substrate-free ZrO2 film 5 cation layers thick, cut parallel to the (111) plane of the monoclinic P21/c crystal, surface cell: 1 × 2, adsorbates: none by r2SCAN+rVV10 (remark: not checked against measurements) => surface energy σ (mean of both faces) 1.56 J/m², energy above the bulk monoclinic (P21/c) polymorph 482.2 meV per cation, absolute vacuum-level difference between the two surfaces 0.00 eV
a free-standing (010) film of 6 cation layers cut from polar orthorhombic (Pca21) Hf0.5Zr0.5O2, polar axis c, Hf and Zr in alternate planes, with 2 HCl taken up on each face per 27 Å² cell by LDA on r2SCAN+rVV10 geometries (remark: not checked against measurements) => surface energy σ (mean of both faces, relative to the crystal and free HCl at 0 K) -0.56 J/m², energy with respect to the bulk monoclinic (P21/c) phase and isolated HCl at 0 K -112.1 meV per cation, bulk energy of the parent phase with respect to monoclinic P21/c bulk 43.3 meV per cation, adsorption energy per HCl relative to the bare film (negative if favorable) -2.144 eV
a free-standing (-101) film of 8 cation layers cut from monoclinic (P21/c) HfO2, with 2 H2O taken up on each face per 35 Å² cell by one-shot HSE06 on r2SCAN+rVV10 orbitals and geometries (remark: the same calculation in r2SCAN+rVV10 missed its lab check) => surface energy σ (mean of both faces, relative to the crystal and free H2O at 0 K) 0.13 J/m², adsorption energy per H2O relative to the bare film (negative if favorable) -1.449 eV